First-principles data

## Hf5ZrRu6 in Cmmm, 99Ru Mössbauer spectrum
DFT (r2SCAN) results
⟨δ⟩ relative to Ru metal: -0.09 mm/s

## AgMn3Sn2S8 in R3m
DFT (r2SCAN) results
DOS(EF): 0.37 per eV per atom

## tetragonal Y2MgBi in P4/mmm
r2SCAN+rVV10 results
Vzz at the Bi nucleus: 37.8 ×10²¹ V/m²
EFG asymmetry parameter η at the Bi site: 0.01
absolute value of eQV_zz/h at the bismuth nucleus: 385 MHz
highest nuclear quadrupole resonance frequency of bismuth: 64.2 MHz

## monoclinic Ni3(P2O7)2 in P2_1/c
hybrid DFT (HSE06) results
maximum absolute local magnetic moment on Ni (atomic-sphere integration): 1.70 μB